DFT results

the Mg-Rh-Ga compound Mg3RhGa2 [#71] (+2% uniaxial strain parallel to [100]) was studied in r2SCAN meta-GGA, where its wavenumber of the lowest-lying optical phonon at the Brillouin zone centre (negative if imaginary) equals 85.15 cm^-1.

Within DFT-LDA, Hg4Se3Te [Amm2] is found to have a ΘD (elastic) of 142.8 K.

Cs3AuCl2 [I4/mmm] was studied in N12, where its ΔHf equals -1.3 eV atom⁻¹.

PtN2 [Pa-3] was studied in MACE-MPA-0 (machine-learned potential), where its cell volume per atom equals 10 Å^3/atom.